Computed values

AlCl3 on Al-terminated Al3Ti(110) with 17.9 Ti atoms per nm² preadsorbed, slab cell with a surface area of 1.4 nm²; rev-vdW-DF2 (remark: the surface itself rearranges; the program warned about an electronic state; an adsorbed state may be short-lived; it may split as it lands); work function change on adsorption: 0.28 eV; highest harmonic wavenumber of the adsorbate: 440 cm-1
Al(N(CH3)2)(iPr-amd) adsorbed on Al-terminated NiAl(100), iPr-amd: N,N'-diisopropylacetamidinate; rev-vdW-DF2; work function change on adsorption (one adsorbate per 1.49 nm²): -0.69 eV; highest harmonic wavenumber of the adsorbate: 3037 cm-1
NH-precovered Mo(110) (10.7 NH per nm²) with adsorbed MoCl4, slab cell with a surface area of 1.12 nm²; rev-vdW-DF2 (remark: an adsorbed state may be short-lived); work function change on adsorption: 2.03 eV; highest harmonic wavenumber of the adsorbate: 286 cm-1